DFT results

- acid dissociation [Hf(C2H5NO2)(OH)4(H2O)] ⇌ [Hf(C2H4NO2)(OH)4]⁻ + H2O + H⁺ in aqueous solution, ligand, in any protonation state: glycinate: PBE0-D3(BJ)/SMD//B3LYP-D4 with 12 explicit outer waters (remark: the same calculation in ωB97M-V/SMD missed its lab check; the method's mean absolute error on like measurements is 2.2 log units) −log₁₀ Ka (T = 25 °C) 4.4
- HfI4···Si(OSiH3)3 reactant complex on the gas-phase pathway to HfI3 + SiI(OSiH3)3, doublet; second reactant: a molecular model of an E′ centre, which is a threefold Si with an unpaired electron; surface modeled: silica: PW6B95-D3(BJ)//ωB97X-D3(BJ) (remark: not checked against measurements; strong spin-orbit coupling is left out) relative enthalpy at 298 K (vs. separated reactants) -96.0 kJ mol⁻¹
- interstitial O in amorphous In-Ga oxide (In:Ga = 1:2), at a site where it rests at charge 0 as a peroxide ion, with O bonded to Ga at 1.93 Å, In at 2.58 Å, and O bonded to In at 2.09 Å, In at 2.22 Å: HSE06 (remark: a learned potential made the glass; not checked against measurements, and a related check on crystals missed; a single hole may be bound too weakly; one site in one model) effective Hubbard correlation energy U of the defect -1.02 eV
- gaseous SiCl3(O2CH)⁺, doublet, cation of: trichloro(formato)silane: ωB97X-D3(BJ) maximum Hirshfeld net spin (α − β) at any one chlorine centre 0.35, Hirshfeld spin population on the formato ligand 0.64
- rearranged NH2/NH-terminated amorphous Si3N4 after adsorption of 6.9 HF/nm², 1.16 nm² cell: r2SCAN+rVV10 (remark: a rebuilt layer, which a real surface needn't reach; one patch of a glass that a learned potential made) mean atoms-in-molecules (AIM) charge by Bader partitioning for added H with N coordination number 1 0.39 e, mean H-N bond length for added H bonded to 1 N 1.013 angstrom
- gaseous ZrF4(AsH3)⁻, doublet, anion of: (arsine)tetrafluorozirconium: ωB97X-D3(BJ) Hirshfeld atomic charge of Zr 0.53 e, charge on each fluorine atom by Hirshfeld partitioning -0.35 e, Hirshfeld charge on the arsine ligand -0.13 e, unpaired spin population on zirconium from Hirshfeld analysis 0.52, unpaired spin population on each fluorine from Hirshfeld analysis 0.01, Hirshfeld spin population on the arsine ligand 0.41
- reaction AlH(N(CH3)2)2* → AlH(N(CH3)2)* + N(CH3)2* on Al/Ni-terminated NiAl(110): optB88-vdW//rev-vdW-DF2 (remark: the same calculation in rev-vdW-DF2 missed its lab check) ETS − EIS, with the adsorbed reactant as initial state 1.20 eV, TS energy vs. gas-phase reactant -1.45 eV
- amorphous HfO2 with 6.7 OH/nm², reaction Hf(MeCp)2Me(OMe) → Hf(MeCp)2(OMe)* + Me* (Hf(MeCp)2Me(OMe) = methoxo(methyl)bis(methylcyclopentadienyl)hafnium), 1.19 nm² cell: r2SCAN+rVV10 (remark: one patch of a glass that a learned potential made; other bonds change too) Hf–O separation at the saddle point for the bond that forms 2.25 angstrom, C–Hf separation at the saddle point for the bond that forms 2.55 angstrom, dTS(Hf–C) of the bond cleaved in the reaction 2.71 angstrom, lower bound on the imaginary frequency along the reaction coordinate at the transition state 271 1/cm
- Mo(111): N2H4* → 2 NH2*: harmonic transition-state theory on rev-vdW-DF2 (remark: this method missed its lab check on barriers) lg(k_fwd/s⁻¹) at 200 °C 11.2, lg(k_fwd/s⁻¹) at 300 °C 11.6, lg(k_fwd/s⁻¹) at 400 °C 11.9, log10 of the reverse reaction rate per site in s⁻¹ at unit coverages and 300 °C -14.7, log10 of the reactive sticking coefficient at 300 °C 0.0
- perovskite polymorph of BaSnO3, (110) film at 0% biaxial strain, space group C2/m, pseudocubic axes a ≤ b, single domain at 0 K and fixed strain: LDA (remark: not checked against measurements; its symmetry isn't settled) average static permittivity ⟨εs⟩ 20.4, static dielectric constant perpendicular to the film 20.4, static dielectric constant ε0 in the a direction 20.3, static relative permittivity along the b axis 20.3, c-axis static κ 20.5
- Ca-doped polar orthorhombic Hf0.5Zr0.5O2 (Pca2₁) with Ca on 3.12% of cation sites and charge-compensating vacancies on 1.56% of O sites, (111) film at 0% biaxial strain, one quasi-random Zr16Hf15CaO63 cell: PBEsol (remark: not checked against measurements) theoretical electronic band gap (counting any defect levels) 3.56 eV
- gaseous WFCl2⁺, triplet, cation of: dichlorofluorotungsten: ωB97X-D3(BJ) (remark: a ground state's spin is unsure) R_W–F 1.789 angstrom, r(W-Cl) (center to ligand) 2.176 angstrom, angle Cl-W-Cl 108 degrees, minimum Cl-W-F angle 125 degrees, maximum bond angle θ(Cl-W-F) 126 degrees